Computed values

Crystal  Case  Functional  Remark  ΔE<sub>B</sub>(Ta 4f7/2) relative to the substrate line [eV]  Ta 4f7/2 initial-state shift vs. the substrate line [eV]  Ta 4f7/2 XPS shift due to final-state effects, measured from the substrate's own peak [eV]
bare, distorted (100) surface of cubic TaN  surface Ta atom (bonded to 5 N and H, and to C of the adsorbate; 0.7 Å below the adsorbate-free surface's top heavy atom) beside intact adsorbed SiMe3(NHSiMe3), surface concentration Γ = 0.65 nm⁻²  r2SCAN ΔSCF on r2SCAN+rVV10 geometries  its lab check passed, but had no case like this; the thin slab distorts; the surface is metastable, as it has a lower form; the slab is probably too thin, so it may be 0.4 eV off; at best metastable, as a reacted form is lower  -0.17  -0.26  0.09